First-principles data

Within r²SCAN+rVV10, CuAu-ordered InAlAs2 in P-4m2 (at 600 K) is found to have a median free path of the heat carriers of 86 nm, a v_median of heat-carrying phonons of 2.3 km s⁻¹ and a median phonon scattering time for heat-carrying modes of 36 ps.
Within HSE, p-type carriers in NaSmTe₂ in R3̄m, no. 166 is found to have a thermopower at 900 K for a doping level of 1e+18 cm⁻³ of 688 μV/K, a thermopower at 900 K for a doping level of 1e+19 cm⁻³ of 490 μV/K, a thermopower at 900 K for a doping level of 1e+20 cm⁻³ of 297 μV/K and a thermopower at 900 K for a doping level of 1e+21 cm⁻³ of 123 μV/K.
Within HSE06 + SOC, conduction electrons in CuIn₂PSe₂ in I4̄m2, no. 119 is found to have a thermopower at 300 K for a doping level of 1e+18 cm⁻³ of -186 μV/K and a thermopower at 300 K for a doping level of 1e+19 cm⁻³ of -60 μV/K.
P-type carriers in PtSiSb in Pbca, no. 61 was studied in HSE06 + SOC, where its thermopower at 600 K for a doping level of 1e+18 cm⁻³ equals 307 μV/K, its thermopower at 600 K for a doping level of 1e+19 cm⁻³ equals 402 μV/K, its thermopower at 600 K for a doping level of 1e+20 cm⁻³ equals 232 μV/K and its thermopower at 600 K for a doping level of 1e+21 cm⁻³ equals 79 μV/K.
AgGe₂As₃ in Cc, no. 9 was studied in HSE06 + SOC, where its σ/τ (undoped, 300 K) equals 5.3 ×10¹⁸ per Ω m s, its σ/τ (undoped, 600 K) equals 8.3 ×10¹⁸ per Ω m s and its σ/τ (undoped, 900 K) equals 12 ×10¹⁸ per Ω m s.
P-type carriers in Ca₂Hf₇O₁₆ in R3̄, no. 148 was studied in HSE06 + SOC, where its thermopower at 900 K for a doping level of 1e+18 cm⁻³ equals 769 μV/K, its thermopower at 900 K for a doping level of 1e+19 cm⁻³ equals 571 μV/K, its thermopower at 900 K for a doping level of 1e+20 cm⁻³ equals 373 μV/K and its thermopower at 900 K for a doping level of 1e+21 cm⁻³ equals 178 μV/K.
P-type carriers in spinel CdAl₂S₄ was studied in HSE06 + SOC, where its (PF/τ)_max (300 K) equals 39 ×10¹⁰ W/(m K² s), its (PF/τ)_max (600 K) equals 68 ×10¹⁰ W/(m K² s) and its (PF/τ)_max (900 K) equals 85 ×10¹⁰ W/(m K² s).
MnH₂P₂O₇ in C2/c, no. 15 (evaluated at temperature T = 600 K) was studied in r²SCAN+U, where its median free path of the heat carriers equals 6.7 nm, its v_median of heat-carrying phonons equals 2.8 km s⁻¹ and its median phonon scattering time for heat-carrying modes equals 2.1 ps.
CrTeS in P3m1, no. 156 (evaluated at temperature T = 300 K) was studied in r²SCAN+rVV10 (remark: metallic, and in good metals electrons carry most of the heat; the lattice part leaves out scattering by electrons, so may be too high), where its phononic part of the thermal conductivity for heat flow along the crystallographic a axis equals 6.7 W/m·K, its lattice thermal conductivity κ_l in the b direction equals 6.7 W/m·K and its c-axis phonon thermal conductivity k_ph equals 1.3 W/m·K.
Within r²SCAN, Cu2MgSiSe4 in I-42m (at 600 K) is found to have a frequency below which phonons contribute 50% of κ_L in 100 nm grains of 40 cm^-1 and a frequency below which phonons contribute 90% of κ_L in 100 nm grains of 114 cm^-1.
Within r²SCAN, K₂MgH₄ in I4/mmm, no. 139 is found to have a root-mean-square displacement of potassium along the c axis at 298 K of 0.128 Å, an rms thermal displacement of K atoms normal to the c axis at 298 K of 0.129 Å, a root-mean-square displacement of magnesium along the c axis at 298 K of 0.110 Å, an rms thermal displacement of Mg atoms normal to the c axis at 298 K of 0.102 Å, a root-mean-square displacement of hydrogen along the c axis at 298 K of 0.171 Å and an rms thermal displacement of H atoms normal to the c axis at 298 K of 0.173 Å.
Within HSE06 + SOC, p-type carriers in ZnAlON in Pca2₁, no. 29 is found to have a thermopower at 600 K for a doping level of 1e+18 cm⁻³ of 754 μV/K, a thermopower at 600 K for a doping level of 1e+19 cm⁻³ of 555 μV/K, a thermopower at 600 K for a doping level of 1e+20 cm⁻³ of 357 μV/K and a thermopower at 600 K for a doping level of 1e+21 cm⁻³ of 162 μV/K.
Within r²SCAN, Zr₇O₁₁N₂ in P1, no. 1 (remark: signs depend on the cell's orientation) is found to have an electro-optic coefficient r12 of -0.64 pm/V, an electro-optic coefficient r52 of -0.64 pm/V, an electro-optic coefficient r63 of -0.60 pm/V, an electro-optic coefficient r21 of -0.38 pm/V, an electro-optic coefficient r53 of -0.38 pm/V and an electro-optic coefficient r41 of -0.34 pm/V.
CaGa₂SiO₆ in C2/c, no. 15 was studied in r²SCAN (remark: has imaginary modes), where its min. phonon freq. (imag. as negative) equals -23 cm^-1, its highest lattice vibrational frequency equals 1109 cm^-1 and its highest LO phonon frequency at Γ equals 1109 cm^-1.
Within HSE, MgZnTeSe in R3m, no. 160 is found to have an optical dielectric constant of 5.65, an optical refractive index of 2.38, a Δn of 0.066, an optical reflectivity at photon energies below E_g of 0.166 and an electronic part of the polarisability (α_el) of 15.8 Å³ per formula unit.
Within HSE06 + SOC, holes in HgCdTe2 in Pmn21 is found to have a thermopower at 600 K for a doping level of 1e+18 cm⁻³ of 487 μV/K, a thermopower at 600 K for a doping level of 1e+19 cm⁻³ of 340 μV/K, a thermopower at 600 K for a doping level of 1e+20 cm⁻³ of 168 μV/K and a thermopower at 600 K for a doping level of 1e+21 cm⁻³ of 50 μV/K.